DFT results

diamond cubic Si [Fd-3m], Sn on Si's site next to a vacancy of Si, charge -1, spin 1/2, about C2h symmetry, nucleus: Si with 3 Si at 2.34 to 2.40 Å and 1 Sn at 2.84 Å, with the most spin, mean of 4 alike / DD-PBE0 on HSE06 geometries (remark: sensitive to the k-mesh; the isotropic part lacks core polarization) / isotropic hyperfine constant a(²⁹Si) -124 MHz / axial spin-dipolar term b of the ²⁹Si A-tensor (A∥ = a_iso + 2b) -16.8 MHz
4H-carborundum [P6₃mc], V_{C}–Ti_{Si}, 4H polytype, charge -1, spin 1/2, on the hexagonal site of C and the quasi-cubic site of Si, about Cs symmetry, nucleus: Si with 3 C at 1.89 to 1.92 Å, 2.75 Å from the atom with the most spin, mean of 2 alike / DD-PBE0 on HSE06 geometries (remark: the isotropic part lacks core polarization) / isotropic hyperfine constant a(²⁹Si) -147 MHz / axial spin-dipolar term b of the ²⁹Si A-tensor (A∥ = a_iso + 2b) -19.0 MHz
β-Si3N4 [P63/m], C on N's site next to Ge on Si's site, charge 0, spin 1/2, on the N site with 3 Si at a mean 1.73 Å, about Cs symmetry, nucleus: Si with 4 N at 1.72 to 1.75 Å, 3.45 Å from the atom with the most spin, mean of 2 alike / r2SCAN on HSE06 geometries (remark: the isotropic part lacks core polarization) / isotropic hyperfine constant a(²⁹Si) 2.69 MHz / axial spin-dipolar term b of the ²⁹Si A-tensor (A∥ = a_iso + 2b) -0.49 MHz
low quartz (silicon dioxide), Oᵢ–As_{Si}, charge 0, spin 1/2, about C1 symmetry, nucleus: Si with 4 O at 1.61 to 1.62 Å, 3.02 Å from the atom with the most spin / HSE (remark: the isotropic part lacks core polarization) / isotropic hyperfine constant a(²⁹Si) 0.06 MHz / axial spin-dipolar term b of the ²⁹Si A-tensor (A∥ = a_iso + 2b) -0.46 MHz